Simulation summary

CaF$_2$SSr in No. 107, 1 + 1 superlattice
functional: MGGAC
electron band mass: 0.82 mₑ

Lu$_2$MgO$_4$ in No. 227
functional: DFT-PBEsol
remark: doubtful
average lattice thermal conductivity at 300 K: 13.19 W/(m·K)
mean phonon thermal conductivity κ$_{ph}$ at 300 K, excluding phonon-isotope scattering: 13.22 W/(m·K)